First-principles data

When ordered In0.25Ga0.75Sb(11-20) surface in R3m, #160 (film 11.2 angstroms in thickness) is calculated with PBE0, the valence band maximum below the vacuum level is 5.2 eV.
We ran LDA on the (110) surface of zinc-blende InP in F-43m (10.5 Å film) and found that its valence band maximum below the vacuum level is 5.4 eV. In experiments on it, the ionisation energy is 5.68 eV (single crystal, (110) face, photoelectric threshold).